Calculated properties

Formula & Space group & Case & Functional & Remark & Vacuum work function [eV] & experiment \\
\hline
TiGeSi (0 0 1) & No. 15 & 4.4 Å thin film & DFT (PBE) & - & 3.86 & - \\
CaAgP (10-10) & No. 189 & 6.0 Å thin film & PBE+D3(BJ) & doubtful & 2.80 & - \\
TiIrSi2 & Pmn21 & (100) surface, 7.8 Å film & DFT (PBE) & - & 4.68 & - \\
Ni2GeSi & P21/m & (010) surface, 3.4 Å film & DFT (PBEsol) & - & 4.63 & - \\
In (1 1 1) & No. 229 & 5.5 Å thin film & DFT (PBEsol) & - & 4.17 & In (I4/mmm): work function 4.09 eV (polycrystal, photoelectric effect) \\
Hf₂NbN₃ (0 0 1) & No. 71 & 14.2 Å thin film & DFT (PBEsol) & - & 3.64 & - \\
HfVB₂ (1 0 0) & No. 31 & 9.2 Å thin film & DFT (PBEsol) & - & 3.87 & - \\
Hf₂ZrSe₃Te₃ & No. 8 & free-standing 2D crystal, 1-layer & PBE+D3(BJ) & - & 4.85 & - \\
rhombohedral Sb & R-3m & (11-20) surface, 8.8 Å film & DFT (PBE) & - & 4.32 & Sb (R-3m): work function 4.56 eV (mean of literature values, surface cleanliness less certain) \\
silver subfluoride (Ag₂F) & - & (11-20) surface, 4.4 Å thin film & DFT (PBEsol) & - & 4.46 & - \\
TaSe2 & - & neutral Ta vacancy in a sheet, 36-atom cell & DFT (PBE) & - & 5.42 & - \\
ZrSeTe & No. 156 & free-standing 2D crystal, 1-layer & DFT-LDA & - & 5.17 & - \\
HfW₂CrN₂ (1 1 0) & No. 99 & 4.3 Å thin film & DFT (PBEsol) & doubtful & 3.58 & - \\
Nb₂AsP (0 1 0) & No. 44 & 6.9 Å thin film & DFT (PBEsol) & - & 4.67 & - \\
FeCl₂ & No. 166 & free-standing 2D crystal, 1-layer & rev-vdW-DF2 & - & 5.69 & - \\
ZrTiSi₂ (0 1 0) & No. 11 & 3.7 Å thin film & revPBE & - & 3.91 & - \\
hcp Rh (10-11) & No. 194 & 8.2 Å thin film & RPBE & - & 5.00 & Rh (Fm-3m): work function 4.58 eV (effective work function) \\
rock-salt ScN (0 0 1) & - & 11.2 Å thin film & DFT (PBE) & - & 3.52 & - \\
theta-Al₂Cu (1 0 1) & No. 140 & 3.7 Å thin film & DFT (PBEsol) & - & 4.51 & - \\
TiN (0 0 1) & - & 4.3 Å thin film & DFT (PBE) & - & 2.59 & TiN (Fm-3m): work function 4.7 eV \\
NiAs-type ZrTe & P63/mmc & (11-20) surface, 5.5 Å film & DFT-LDA & - & 3.74 & - \\
W₂MoSi₆ (0 1 0) & No. 69 & 15.7 Å thin film & DFT (PBE) & - & 4.50 & - \\
GaSe & - & neutral vacancy on the gallium sublattice (V(Ga)) in a sheet, supercell of 36 atoms at an in-plane biaxial strain of -0.8% & DFT (PBEsol) & - & 5.70 & - \\
TaN & - & slab cut parallel to the (11-20) plane, ≈7-Å-thick layer & RPBE & - & 4.31 & - \\